First-principles data

1. WS2, doped with 10^15.6 cm⁻³ Nb, grown at 900 °C with anion share 0: VASP (PBEsol) (remark: an upper limit) base-10 logarithm of the compensating charge per cubic centimeter 12